Simulation summary

According to DFT-HSE06, the (100) facet of Mg2SiO4 (Fd-3m) (terminated by half a plane of Mg2O4, with Si, Mg2O4 and Si beneath, from the bulk band edges) has an electron affinity of 3.5 eV.
At the DFT-HSE06 level, the (101) facet of SnSr3S4 (I4/mmm) (terminated by half a plane of SnS, with SrS beneath, from the bulk band edges) shows an electron affinity of 3.0 eV.
According to DFT-r2SCAN, the (100) facet of Mg6GeO8 (Fm-3m) (Mg2GeO4-terminated, with O beneath, from the bulk band edges) has an electron affinity of 1.2 eV.
According to DFT-r2SCAN, the (101) surface of Bi2O2S (I4/mmm) (ending in Bi over O, from the bulk band edges) has an electron affinity of 3.3 eV.